Calculations on a wurtzite-phase Al₀.₆₇Sc₀.₃₃N (0001) layer between two grounded Ti-terminated TiN (111) contacts (8 cation planes thick, ordered alloy with zigzag chains of the rarer cation, at +2% biaxial strain, rock-salt TiN strained to fit the film, abrupt single-domain model, at the interface that the polarization points away from) with r2SCAN+rVV10 (remark: not checked against measurements) yield an areal density of contacts from the film's Sc to the electrode's Ti of 13.9 per nm², a shortest length of contacts from the film's Sc to the electrode's Ti of 2.67 Å and a mean length of contacts from the film's Sc to the electrode's Ti of 3.18 Å.